Computed values

## Ag at the Σ3 (111)[1-10] symmetric tilt grain boundary in bcc Mo, substituting for Mo, 2.91 solute atoms per nm²
r²SCAN results
shortest Ag-Mo distance: 2.86 Å
Bader charge of the Ag solute: -0.56 e
expansion normal to the boundary, relative to the clean one: 0.04 Å